Simulation summary

| compound | symmetry | theory | remark | E_f [eV atom⁻¹] | expt. |
|---|---|---|---|---|---|
| In2Tl2Al3Bi7 | R3m, no. 160 | r²SCAN | - | 0.05 | - |
| GdCuIn | P-62m, no. 189 | rMS-RPBEl | doubtful: it includes the strain energy of another functional's geometry | -0.43 | - |
| As2O3 | R3m, no. 160 | RPA@r2SCAN | - | -1.29 | As2O3 (claudetite, P21/c): formation enthalpy -157.2 kcal/mol |
| SrMgBi4O8 | Cm, no. 8 | r²SCAN | doubtful: it includes the strain energy of another functional's geometry | -1.75 | - |